* intermetallic W₃Mo₂Cr in No. 65: r²SCAN Bader partial charge averaged over W sites -0.11 e, Bader partial charge averaged over Mo sites 0.02 e, Bader partial charge averaged over Cr sites 0.31 e
* calcium chromium tantalum oxide (Ca₂CrTaO₆) in No. 87: r2SCAN+U Bader partial charge averaged over Ca sites 1.62 e, Bader partial charge averaged over Cr sites 1.91 e, Bader partial charge averaged over Ta sites 2.97 e, Bader partial charge averaged over O sites -1.35 e
* Y2Pt8B in Amm2: r²SCAN Bader partial charge averaged over Y sites 1.94 e, Bader partial charge averaged over Pt sites -0.55 e, Bader partial charge averaged over B sites 0.50 e
* Rb2NaMgF6 in Fm-3m: r²SCAN Bader partial charge averaged over Rb sites 0.91 e, Bader partial charge averaged over Na sites 0.90 e, Bader partial charge averaged over Mg sites 1.79 e, Bader partial charge averaged over F sites -0.75 e
* Co2NiIr in I-4m2: r²SCAN Bader partial charge averaged over Co sites 0.34 e, Bader partial charge averaged over Ni sites 0.05 e, Bader partial charge averaged over Ir sites -0.73 e
* cobalt vanadium sulfide (CoV₄S₈) in No. 194: r²SCAN Bader partial charge averaged over Co sites 0.93 e, Bader partial charge averaged over V sites 1.46 e, Bader partial charge averaged over S sites -0.85 e
* sodium thallium tungsten oxide (NaTl₃W₂O₈) in No. 164: r²SCAN Bader partial charge averaged over Na sites 0.90 e, Bader partial charge averaged over Tl sites 0.81 e, Bader partial charge averaged over W sites 2.88 e, Bader partial charge averaged over O sites -1.14 e
* Na₇O₂I₂Cl in No. 139: r²SCAN Bader partial charge averaged over Na sites 0.85 e, Bader partial charge averaged over O sites -1.62 e, Bader partial charge averaged over I sites -0.88 e, Bader partial charge averaged over Cl sites -0.94 e